| Crystal | Symmetry | Method | net spin moment [μ_B/atom] |
|---|---|---|---|
| monoclinic Na4Tl15Te20 | C2, #5 | r2SCAN+rVV10 | 0.00 |